{"formula": "Hf2PdCu2", "sg": "P4/mbm", "case": "(101) surface, 12.3 Å film", "xc": "vdW-DF", "remark": "doubtful: it includes the strain energy of another functional's geometry", "γ_surf [J/m2]": 1.78}
{"formula": "Ga2Pd4LaCa(11-20)", "sg": "P-6m2", "case": "10.9 Å film", "xc": "r²SCAN", "γ_surf [J/m2]": 1.12}
{"formula": "TlNa2PO4(100)", "sg": "I-42m", "case": "5.6 Å film", "xc": "PBEsol+D3(BJ)", "remark": "doubtful: it includes the strain energy of another functional's geometry", "γ_surf [J/m2]": 0.68}
{"formula": "OsBaF6(11-20)", "sg": "R-3", "case": "11.2 Å film", "xc": "HISS", "remark": "doubtful: it includes the strain energy of another functional's geometry", "γ_surf [J/m2]": 0.18}
{"formula": "Ga3Rh(100)", "sg": "P42/mnm", "case": "16.2 Å film", "xc": "HSE06", "remark": "doubtful: it includes the strain energy of another functional's geometry", "γ_surf [J/m2]": 1.52}
{"formula": "MoTi3N2(100)", "sg": "C2/m", "case": "8.5 Å film", "xc": "r²SCAN", "γ_surf [J/m2]": 1.77}
{"formula": "Ga2Zn2Ca2Sr(11-20)", "sg": "R-3m", "case": "11.2 Å film", "xc": "HSE12", "remark": "doubtful: it includes the strain energy of another functional's geometry", "γ_surf [J/m2]": 0.88}
{"formula": "Ga2Zn3Ag3(010)", "sg": "C2/m", "case": "8.5 Å film", "xc": "PET-OMAD-S (machine-learned potential)", "γ_surf [J/m2]": 1.01}
{"formula": "Rb4SSe(11-20)", "sg": "R-3m", "case": "8.3 Å film", "xc": "GGA-PBEsol", "γ_surf [J/m2]": 0.25}
{"formula": "Nb2ZrN(100)", "sg": "P4/nmm", "case": "9.8 Å film", "xc": "HSE06", "remark": "doubtful: it includes the strain energy of another functional's geometry", "γ_surf [J/m2]": 2.43}
{"formula": "CrTi2Te4", "sg": "C2/m", "case": "(110) surface, 10.8 Å film", "xc": "r²SCAN", "remark": "doubtful: it includes the strain energy of another functional's geometry", "γ_surf [J/m2]": 0.44}
{"formula": "Ni2TiHf2(001)", "sg": "Immm", "case": "12.6 Å film", "xc": "LDA", "remark": "doubtful: it includes the strain energy of another functional's geometry", "γ_surf [J/m2]": 2.35}